DFT results

rev-vdW-DF2 run on dissociation of adsorbed CHCHCHCO into adsorbed CCHCHCO and H on Ru(0001) finished: length of the breaking C-H bond in the transition state = 1.59 angstrom, magnitude of the imaginary vibrational wavenumber at the saddle point, slab kept rigid = 802 cm⁻¹, q_ads(TS), net Bader charge = -1.05 e, ZPE correction to E_a,fwd = -0.11 eV
rev-vdW-DF2 run on the reaction MoH2Cp2* → MoH2(cyclo[CCHCHCHCH])(Cp)* + H* on Mo(110) precovered with 4.6 H per nm², 1.75 nm² cell finished: length of the breaking C-H bond in the transition state = 1.52 angstrom, magnitude of the imaginary vibrational wavenumber at the saddle point, slab kept rigid = 1125 cm⁻¹, q_ads(TS), net Bader charge = -1.55 e, ZPE correction to E_a,fwd = -0.20 eV
rev-vdW-DF2 run on CHCHCHCCHCHO + O → CHCHCHCCHCO + OH reaction with all species adsorbed on Ir(111) finished: length of the breaking C-H bond in the transition state = 1.50 angstrom, H-O bond length in the transition state (forming bond) = 1.12 angstrom, magnitude of the imaginary vibrational wavenumber at the saddle point, slab kept rigid = 838 cm⁻¹, q_ads(TS), net Bader charge = -1.34 e, ZPE correction to E_a,fwd = -0.17 eV